Calculated properties

barbosalite (Fe$_3$P$_2$O$_{10}$H$_2$) / r²SCAN+U / logarithmic derivative of the magnetic moment with respect to volume: 0.03 / incompressibility K: 102 GPa
InNiCoMn in F$\bar{4}$3m / r2SCAN / logarithmic derivative of the magnetic moment with respect to volume: 0.47 / incompressibility K: 144 GPa
Cu$_5$ZrSc$_4$ in P4/mmm / r2SCAN / logarithmic derivative of the magnetic moment with respect to volume: 0.01 / incompressibility K: 101 GPa
Al$_2$CuNi$_9$ in P4/mmm / r2SCAN / logarithmic derivative of the magnetic moment with respect to volume: 1.07 / incompressibility K: 202 GPa
MnCrV$_2$ in Fm$\bar{3}$m / r2SCAN / logarithmic derivative of the magnetic moment with respect to volume: 3.34 / incompressibility K: 119 GPa
VTi$_4$N$_5$ in C2/m / r2SCAN / logarithmic derivative of the magnetic moment with respect to volume: 1.93 / incompressibility K: 285 GPa
FeMn$_2$Cr in P4/mmm / r2SCAN / logarithmic derivative of the magnetic moment with respect to volume: 1.09 / incompressibility K: 108 GPa
Ga$_4$PdCo$_3$ in Pmmm / r2SCAN / logarithmic derivative of the magnetic moment with respect to volume: 1.59 / incompressibility K: 170 GPa